Ag3AsS4 in I-42m, P substituting for As, 1 in 5
functional: rev-vdW-DF2
theoretical largest E$_{g}$ near the Fermi energy: 0.455 eV
theoretical energy gap between occupied and unoccupied states: 0.455 eV

cinnabar (HgS) in P3221, Te substituting for Hg, 1 in 12
functional: HSE06+D3(BJ)
theoretical largest E$_{g}$ near the Fermi energy: 1.335 eV
theoretical energy gap between occupied and unoccupied states: 1.335 eV
expt.: undoped HgS (cinnabar (alpha), P3121): band gap = 2.1 eV (direct)

orthorhombic As4 Cu3 Mg1 Sr2 in C222, substitutional gold on the copper site (5-fold site), substitution level 1/9
functional: r²SCAN+rVV10
density of states within about 0.4 eV of the Fermi energy: 0.140 states/eV per atom

tetragonal Ca2 Cu1 Ge3 Zn4 in P-4m2
functional: HISS
density of states within about 0.4 eV of the Fermi energy: 0.209 states/eV per atom

monoclinic Br1 Cl1 O4 Sb2 Sr2 in Pm
functional: HSE06 hybrid DFT
theoretical bandgap energy: 4.43 eV

Ga7Al3 in P-1, neutral Ga vacancy (site 2 of 4), 30-atom cell
functional: r²SCAN+D4+SOC
density of states within about 0.4 eV of the Fermi energy: 0.373 states/eV per atom

hexagonal Al1 Cr1 N2 Ti4 in P-6m2, neutral chromium-on-aluminum antisite, 32-atom host supercell
functional: DFT (PBEsol)
remark: doubtful
total spin magnetic moment of the cell: 11.04 μ_B

rhombohedral Ca4 Cl1 I1 N2 in R-3m, substitutional oxygen on the nitrogen site, substitution level 1/8
functional: HSE06 hybrid DFT
theoretical largest E$_{g}$ near the Fermi energy: 3.160 eV
theoretical energy gap between occupied and unoccupied states: 0.000 eV

orthorhombic As1 Ru6 Ti5(0 0 1) in Immm, 6.4-Å-thick slab
functional: BEEF-vdW
density of states within about 0.2 eV of the Fermi energy: 0.809 states/eV per atom

cubic Hf6 In1 Sb1 in Pm-3, substitutional tin on the antimony site, substitution level 1/4
functional: vdW-DF2
density of states within about 0.4 eV of the Fermi energy: 1.170 states/eV per atom

rhombohedral Fe3 Mn1 Si4 in R3, substitutional molybdenum on the iron site, substitution level 1/12
functional: r2SCAN meta-GGA
density of states within about 0.4 eV of the Fermi energy: 0.516 states/eV per atom
spin polarization near the Fermi level: -45.37 %
total spin magnetic moment of the cell: 22.11 μ_B
largest local magnetic moment (spin contribution): 2.508 μ_B

MgHgBeS3 in P3m1, (11-20) surface, 3.9 Å film
functional: WC
EA: 3.32 eV

monoclinic Co1 Cu5 Y6 in C2/m, substitutional gold on the copper site (site 2 of 3), substitution level 1/10
functional: PET-OMat-S (machine-learned potential)
ΔE$_{sub}$: -1.18 eV

Co2Pt5Ni3 in C2/m
functional: PBEsol+DMFT
largest paramagnetic-state d-shell local moment at long times: 1.384 μ_B
maximum short-time (τ = 0) d-shell moment: 1.834 μ_B
mass enhancement factor: 2.309

Hf2S3Se in P3m1, As substituting for S (site 1 of 3), 1 in 12
functional: r²SCAN+D3(BJ)
remark: doubtful
total spin magnetic moment of the cell: 0.312 μ_B
largest local magnetic moment (spin contribution): 0.084 μ_B

monoclinic Cd1 Cu2 S2 Se2 Si1 in C2, substitutional bismuth on the cadmium site, substitution level 1/4
functional: r2SCAN meta-GGA
remark: doubtful: the moment doesn't fit the electron count, so bands are partly filled on this k-mesh
total spin magnetic moment of the cell: 0.778 μ_B
largest local magnetic moment (spin contribution): 0.240 μ_B

low-pressure magnesium boron nitride, substitutional palladium on the magnesium site (3-fold site), substitution level 1/24
functional: BEEF-vdW
remark: doubtful
theoretical largest E$_{g}$ near the Fermi energy: 0.331 eV

orthorhombic As1 Ba1 Ca1 Cd1 P1(1 0 0) in Cmc2$_{1}$, 8.7-Å-thick slab
functional: DFT (PBEsol)
ionization potential: 3.77 eV

monoclinic As2 Ga7 Sb5 in Cm, substitutional tin on the antimony site (site 5 of 5), substitution level 1/15
functional: r²SCAN+SOC
remark: doubtful: it includes the strain energy of another functional's geometry
ΔE$_{sub}$: 0.80 eV

monoclinic S1 Te3 W2 in Pm, sheet, layer number N = 1
functional: r²SCAN+D3(BJ)
remark: doubtful
work function Φ: 5.00 eV

cadmium tin phosphide chalcopyrite, substitutional magnesium on the tin site, substitution level 1/8
functional: PET-OMat-S (machine-learned potential)
ΔE$_{sub}$: 0.48 eV

CaMnRhP2 in I-4m2
functional: DFT (PBEsol)
remark: without LO-TO splitting
ω$_{max}$(Γ): 395 cm⁻¹

tetragonal Ag2 Fe1 O8 Ru1 in I-4
functional: MACE-MPA-0 (machine-learned potential)
ω$_{max}$(Γ) of the simulation cell: 753.9 cm⁻¹

tetragonal Ag1 Pt1 Sr4 in P4/mmm, substitutional mercury on the silver site, substitution level 1/4
functional: DFT-LDA
remark: doubtful: it includes the strain energy of another functional's geometry
ΔE$_{sub}$: -0.74 eV

tetragonal Mg3 Pd4 Ta1 in P4/mmm
functional: r2SCAN meta-GGA
formation enthalpy: -0.59 eV/atom

orthorhombic Fe1 Hf3 N1 in Cmcm, substitutional aluminum on the iron site, substitution level 1/6
functional: PET-OMat-S (machine-learned potential)
ΔE$_{sub}$: -0.09 eV

monoclinic Nb2 S7 Se3 Sn3 in Cm, sheet, 2 layers thick
functional: DFT-LDA
EA: 5.76 eV

hexagonal Ga1 La6 Sn2 in P-62m
functional: r2SCAN meta-GGA
cell volume per atom: 32.4 Å3/atom

tetragonal Au4 Ca1 Sc1 in P4/mmm
functional: r²SCAN+rVV10+SOC
density of states within about 0.2 eV of the Fermi energy: 0.451 states/eV per atom

PuBr3-type neodymium(III) bromide, sheet, 2 layers thick
functional: r²SCAN+D3(BJ)
EA: 6.06 eV

tetragonal La1 Mg5 Sr4(1 1 0) in P4/mmm, 11.5-Å-thick slab
functional: WC
density of states within about 0.2 eV of the Fermi energy: 0.978 states/eV per atom

MnZn2N3 in Cmc21, (100) surface, 4.7 Å film
functional: HSE06 hybrid DFT
remark: not the ground state; doubtful: this k-mesh is coarse for a metal
EA: 3.89 eV